Computed values

ωB97M-V/C-PCM//B3LYP-D4 gives the Si-O bond-breaking step in wet etching of Ga silicate by aqueous HF (cluster model SiF3-OGa(OH)2(H2O)) (explicit solvation by 3 further H2O, 1 mol dm⁻³ etchant, by an associative mechanism) (remark: this method missed its lab check; the change with temperature is unreliable; the metal has fewer neighbors than in many solids, so may react far more easily than its film; the metal may hold too few waters; forms with a further bridge, which can be much lower, were left out) a log10 of the Eyring rate per bond in s⁻¹ (80 °C, 1 mol/L of etchant) of 7.3. r2SCAN-D4/SMD//B3LYP-D4 gives the aqueous cleavage of the Si-H bond of Si(CH3)3-H (a cluster model of hydrogen-rich SiC or SiCO) by HF (microsolvated by 3 additional H2O, c(etchant) = 1 mol/L, direct path without an adduct) (remark: this method missed its lab check; the change with temperature is unreliable) a log10 of the Eyring rate per bond in s⁻¹ (80 °C, 1 mol/L of etchant) of -5.9. DLPNO-CCSD(T)/CBS//B3LYP-D4 plus ωB97M-V/SMD solvation predicts that the attack of the F⁻ ion on Si(SiH3)3–Cl (a cluster mimicking halogen-etched silicon) with Si–Cl bond cleavage under aqueous conditions (1 additional explicit water molecule(s), etchant 1 mol/L, associative pathway) (remark: this method missed its lab check; the change with temperature is unreliable; rough, as its top isn't a saddle; with so few waters the barrier may be far off) has a log10 of the Eyring rate per bond in s⁻¹ (80 °C, 1 mol/L of etchant) of 7.7. r2SCAN-D4/SMD//B3LYP-D4 gives the aqueous cleavage of the W-O bond of WO2(OH)-OWO2OH (a cluster model of WO3) by water (no further explicit waters, etchant at 1 mol/L, hydrolysis) (remark: this method missed its lab check; the change with temperature is unreliable; the metal has fewer neighbors than in many solids, so may react far more easily than its film; the metal may hold too few waters; ωB97M-V's barriers on metals are below measured ones; forms with a further bridge, which can be much lower, were left out) a log10 of the Eyring rate per bond in s⁻¹ (80 °C, in pure water) of 9.1 and a log10 of the Eyring rate per bond in s⁻¹ (160 °C, in pure water) of 8.8.